Calculated properties

| Formula | Space group | Case | Functional | Remark | Result |
|---|---|---|---|---|---|
| MoSbSnV5W16 | I4mm, No. 107 | - | DFT (r2SCAN) | - | rigidity modulus 95 GPa; elastic modulus 250 GPa |
| AsCs4F3(111) slab | Cmcm, No. 63 | - | r2SCAN+rVV10 | - | IP 1.58 eV |
| Bi2O5Ti | P1, No. 1 | - | DFT (r2SCAN) | - | mean atomic volume 15.5 Å3/atom |
| K2Se2Zn(010) slab | Ibam, No. 72 | - | r2SCAN+rVV10 | - | IP 3.99 eV |
| Ag9S8Sr3 | Pc, No. 7 | - | DFT (r2SCAN) | - | mean atomic volume 22.3 Å3/atom |
| Cl4La2O | P2_1/m, No. 11 | - | DFT (r2SCAN) | - | theoretical band gap 4.02 eV |
| Ga2LiRh3 | P-3m1, No. 164 | compare: mixture | PBEsol against the same mixture relaxed again | - | energy above the competing phase assemblage at the GGA-PBEsol level -21 meV per atom |
| LuNbO6Sn2 | R3, No. 146 | - | DFT (r2SCAN) | - | theoretical smallest direct band-gap energy E_g,dir 2.50 eV |
| Na2Si9P2 | P-4m2 | - | hybrid DFT (HSE06) | - | theoretical band gap 0.33 eV |
| AgCN | R3m | (41-50) surface | r2SCAN+rVV10 | - | surface formation energy 0.17 J m⁻² |
| CrNaO12V4 | C2/c, No. 15 | - | r2SCAN+U | - | heat of formation -2.34 eV per atom |
| Mo2O3(AsO4)2 | P4/n | - | r2SCAN+rVV10 | - | heat of formation -1.60 eV per atom |
| Ba5La3Sb6 | P2_1, No. 4 | - | r2SCAN+rVV10 | - | heat of formation -1.36 eV per atom |
| Cu2Se4SiZn | I-42m, No. 121 | - | DFT (r2SCAN) | - | rigidity modulus 31 GPa; elastic modulus 82 GPa |
| spinel CdS4Y2(100) slab | - | - | DFT (r2SCAN) | may be polar | surface formation energy 0.78 J m⁻² |
| Ba2O7Ta2 | Immm, No. 71 | - | DFT (r2SCAN) | - | compression modulus 122 GPa |